Task: estimate the vdW-DF2 result for Ge₃Bi₆SbAs₂ [C2/m, no. 12].
Answer: density of states N(E) averaged over approximately E_F ± 0.4 eV 0.645 states/eV per atom

Q: What does WC give for Hf₄MoSi₃ [I4/mcm, no. 140] (biaxially strained by +1.6% in the (110) plane)?
A: The density of states N(E) averaged over approximately E_F ± 0.4 eV is 0.568 states/eV per atom.

Task: estimate the r²SCAN result for TaV₂W₂Si₁₀ [I4/mmm, no. 139].
Answer: density of states N(E) averaged over approximately E_F ± 0.4 eV 0.266 states/eV per atom

Task: estimate the LDA result for Cd₆SnSSe₆ [R3m, no. 160] (fixed Pb₆SnSSe₆ cell) (remark: doubtful: a control may not isolate what it is meant to, or may not be quite as described).
Answer: density of states N(E) averaged over approximately E_F ± 0.4 eV 0.074 states/eV per atom

Task: estimate the r²SCAN result for CrMoP₂ [P-6m2, no. 187] (P-6m2 ordering, 19% unlike pairs).
Answer: density of states N(E) averaged over approximately E_F ± 0.4 eV 0.493 states/eV per atom and energy difference ΔE with respect to the P-6m2 arrangement having 12% dissimilar-atom pairs -0.785 meV per atom

Task: estimate the r2SCAN+D3(BJ) result for W₂V₂S₅Te₃ [P3m1, no. 156].
Answer: density of states N(E) averaged over approximately E_F ± 0.4 eV 0.209 states/eV per atom, spin polarization around the Fermi energy -31.47 % and maximum local spin moment 0.983 Bohr magnetons

Q: What does r2SCAN-L give for CaFeRhP₂ [C2, no. 5]?
A: The density of states N(E) averaged over approximately E_F ± 0.4 eV is 0.499 states/eV per atom.

Q: What does r²SCAN give for Pd₈Sn₂Bi [C2/m, no. 12] (+0.8% [100] uniaxial strain)?
A: The density of states N(E) averaged over approximately E_F ± 0.4 eV is 0.423 states/eV per atom, the strain energy is 0.219 meV per atom and the longitudinal stress in uniaxial tension (+) or compression (−) is 0.566 GPa.